- ScZrAsP (space group P4/nmm): r2SCAN+rVV10 crystal density 5.22 g cm⁻³, energy relative to the most stable decomposition products 22 meV/atom, cohesive energy of the solid 5.77 eV per atom, electronic density of states at the Fermi level N(EF) 0.28 per eV per atom
- La3Ni4O12 (space group R-3c): r²SCAN crystal density 6.46 g cm⁻³, energy relative to the most stable decomposition products 154 meV/atom, cohesive energy of the solid 5.35 eV per atom, electronic density of states at the Fermi level N(EF) 0.38 per eV per atom
- H2Si2O3 (space group R-3): r2SCAN+D4 crystal density 2.06 g cm⁻³, energy relative to the most stable decomposition products 34 meV/atom [experiment: density = 1.88 g/cm³ (293 K)]
- Fe3PdAl4 (space group P4/mmm): r²SCAN crystal density 6.09 g cm⁻³, energy relative to the most stable decomposition products 42 meV/atom, cohesive energy of the solid 4.43 eV per atom, electronic density of states at the Fermi level N(EF) 0.26 per eV per atom
- SiN (space group Pbca): r²SCAN crystal density 2.96 g cm⁻³, energy relative to the most stable decomposition products 155 meV/atom, cohesive energy of the solid 5.70 eV per atom [experiment: SiN (phase not stated): density = 3.17 g/cm³ (silicocyanogen, (Si2N2)x)]
- Ba3SiO4(O2) (space group C2/c): r²SCAN crystal density 5.32 g cm⁻³, energy relative to the most stable decomposition products 69 meV/atom, cohesive energy of the solid 5.62 eV per atom
- Ca2CuGa3P4 (space group R3m): r²SCAN crystal density 3.93 g cm⁻³, energy relative to the most stable decomposition products 20 meV/atom, cohesive energy of the solid 3.80 eV per atom
- AcAl3Te6 (space group P4/ncc): r2SCAN+rVV10 crystal density 5.19 g cm⁻³, energy relative to the most stable decomposition products -4 meV/atom, cohesive energy of the solid 3.89 eV per atom
- WO3 (space group Pna2_1): r2SCAN+U crystal density 6.37 g cm⁻³, energy relative to the most stable decomposition products 10 meV/atom [experiment: WO3 (P21/c): density = 7.16 g/cm³ (crystalline, approximate)]
- PbCdI4 (space group Pnma): r2SCAN+rVV10 crystal density 5.43 g cm⁻³, energy relative to the most stable decomposition products 44 meV/atom, cohesive energy of the solid 2.38 eV per atom
- GaAlTe2 (space group P-6m2): optB86b-vdW crystal density 4.72 g cm⁻³, energy relative to the most stable decomposition products 15 meV/atom
- Mn4FeCr7N12 (space group P4mm): r²SCAN crystal density 6.20 g cm⁻³, energy relative to the most stable decomposition products 30 meV/atom, cohesive energy of the solid 4.82 eV per atom, electronic density of states at the Fermi level N(EF) 0.16 per eV per atom